Simulation summary

* bimolecular gas-phase exchange ZnH(C$_{2}$H$_{5}$) + SiH$_{4}$ → ZnH$_{2}$ + SiH$_{3}$CH$_{2}$CH$_{3}$: ωB97X-D3(BJ) molar reaction entropy Δ$_{r}$S at T = 298 K and p = 1 bar -3.9 J/(mol K), ΔZPE_rxn -0.2 kJ/mol
* gas-phase protolysis MoH2Cp2 + (CH3)3CNH2 → MoH((CH3)3CNH)Cp2 + H2: ωB97X-D3(BJ) molar reaction entropy Δ$_{r}$S at T = 298 K and p = 1 bar -57.5 J/(mol K), ΔZPE_rxn -20.4 kJ/mol
* the gas-phase ligand exchange TiH3Br + AlH3 → TiH4 + AlH2Br: ωB97X-D3(BJ) molar reaction entropy Δ$_{r}$S at T = 298 K and p = 1 bar -2.1 J/(mol K), ΔZPE_rxn -0.8 kJ/mol
* the gas-phase reaction Ta(N(CH3)2)5 + SiH3OH → Ta(N(CH3)2)4(OSiH3) + HN(CH3)2, second reactant: a molecular model of a lone silanol, in its smallest model; surface modeled: silica: ωB97X-D3(BJ) molar reaction entropy Δ$_{r}$S at T = 298 K and p = 1 bar 25.3 J/(mol K), ΔZPE_rxn 4.0 kJ/mol
* gas-phase oxidative addition Mo(CH2CHCH2)Cp(CO) + CH4 → MoH(CH2CHCH2)(CH3)Cp(CO): ωB97X-D3(BJ) (remark: the path may end in a higher isomer of the product) molar reaction entropy Δ$_{r}$S at T = 298 K and p = 1 bar -157.3 J/(mol K), ΔZPE_rxn 7.2 kJ/mol
* insertion reaction MoBr$_{4}$ + SiCl$_{2}$ → Mo(SiBrCl$_{2}$)Br$_{3}$ in the gas phase: ωB97X-D3(BJ) molar reaction entropy Δ$_{r}$S at T = 298 K and p = 1 bar -165.3 J/(mol K), ΔZPE_rxn 6.1 kJ/mol
* homogeneous gas-phase silylation step IrCl(CO)$_{3}$ + SiHCl$_{3}$ → Ir(SiCl$_{3}$)(CO)$_{3}$ + HCl: ωB97X-D3(BJ) molar reaction entropy Δ$_{r}$S at T = 298 K and p = 1 bar -21.3 J/(mol K), ΔZPE_rxn -7.1 kJ/mol
* gas-phase ligand exchange Ta((CH3)3CN)(N(CH3)2)3 + BH3 → TaH((CH3)3CN)(N(CH3)2)2 + BH2N(CH3)2: ωB97X-D3(BJ) molar reaction entropy Δ$_{r}$S at T = 298 K and p = 1 bar 33.1 J/(mol K), ΔZPE_rxn 9.1 kJ/mol